Calculated properties

HSE predicts that V_O defect in the interface region of a-SiO2 on a-InGaZnO4 (4.2 Å into the amorphous InGaZnO4 from interface 1, at a site bonded to 1 Ga + 2 In) (remark: one site in one model; a metastable level; the glass itself may hold the carrier; not converged with the cell's size; this method missed its lab check) has a transition level above valence band of amorphous InGaZnO4 (+1/0) of 2.22 eV, a transition level below conduction band of amorphous InGaZnO4 (+1/0) of 0.40 eV, a transition level above valence band of amorphous SiO2 (+1/0) of 2.58 eV and a transition level below conduction band of amorphous SiO2 (+1/0) of 4.89 eV.